Simulation summary

tetragonal Ti3Ru2Cu [P4/mmm, tetragonal] was studied in HSE12, where its calculated E_gap equals 0.00 eV.